According to DFT-r2SCAN, VTaTi2ZrN5 (Imm2) (under uniaxial strain of -4.5% in the [001] direction, other dimensions fixed) has a theoretical VBM–CBM gap of 0.00 eV.
According to DFT-PBE, SnSi3O8 (Cmmm) has a directionally averaged hole effective mass (harmonic mean) of 1.402 m_e.
As measured, unstrained LiTaO3 (R3c) has a smallest direct gap of 4.9 eV (298 K). According to PBE0@PBE, LiTaO3 (C2/c) (-1% biaxial strain in the (100) plane) has a theoretical lowest direct bandgap of 6.776 eV.
At the PBEsol0 level, YSc2N3 (P-3m1) (+2% uniaxial strain along [0001], other dimensions held) shows a theoretical VBM–CBM gap of 1.56 eV.
At the DFT-HSE06 level, Cs6CuAgO2 (P-6m2) (-1.5% biaxial strain in the (0001) plane, other dimensions held) (remark: doubtful: the k-points may have missed a band edge, or a crossing of bands) shows a theoretical VBM–CBM gap of 2.30 eV.
At the RPBE level, InSc2N3 (Immm) ((001) plane strained biaxially by +2.4%) shows a cell volume per atom of 12.8 Å³/atom.
At the MACE-MPA-0 (machine-learned potential) level, Ba4TeSe3 (Pm-3m) shows a cell volume per atom of 39.0 Å³/atom.
At the BLYP level, Cu2SSe (P3m1) ((0001) in-plane biaxial strain of -2.25%, no out-of-plane cell relaxation) shows an electronic density of states near the Fermi level (within about 0.4 eV) of 0.374 states/eV per atom, a ΔE vs. the undeformed cell of 9.340 meV/atom and an average of the two in-plane principal stresses (tension taken as positive) of -3.416 GPa.
At the DFT-PBE level, BaYO3 (Imma) shows a volumetric mass density of 5.332 g cm⁻³, an avg. NN distance rNN of 2.332 Å, a lattice parameter a of 6.187 Å, a b of 8.819 Å, a cell length c of 6.261 Å and a mean distance d_avg of the 6 nearest atoms from the Y site of 2.253 Å.
At the DFT-PBE level, BiZnK4As (R3m) ((10-10) in-plane biaxial strain of +1%, no out-of-plane cell relaxation) shows an avg. NN distance rNN of 3.061 Å, a shortest As–X distance (X in the first shell) of 2.321 Å and a d_max from As to its first coordination shell of 2.321 Å.
At the DFT (LDA) level, SnCuInAg (Pmn21) (shear strain of +1.2% between the [100] and [010] directions) shows an electronic density of states near the Fermi level (within about 0.2 eV) of 0.346 states/eV per atom, a ΔE vs. the undeformed cell of 0.320 meV/atom and a shearing stress (τ) of 0.398 GPa.
At the PET-OMat-S (machine-learned potential) level, Si7Ge4Sn3 (Cm) (remark: without LO-TO splitting) shows a top zone-centre optical mode of 459 cm⁻¹.
According to revTPSS, SnGa2Cd3O8 (Cm) has a theoretical VBM–CBM gap of 0.41 eV.
At the rev-vdW-DF2 level, MoReS4 (P-6m2) shows an electronic density of states near the Fermi level (within about 0.2 eV) of 0.619 states/eV per atom.
At the EDIP (force field) level, β-SiC ((110) in-plane biaxial strain of +2.25%, no out-of-plane cell relaxation) shows a ΔE vs. the undeformed cell of 18.14 meV/atom and an average of the two in-plane principal stresses (tension taken as positive) of 12.12 GPa.
At the DFT-PBEsol level, SnZnLa2O6 (Fm-3m) shows a theoretical lowest direct bandgap of 1.958 eV.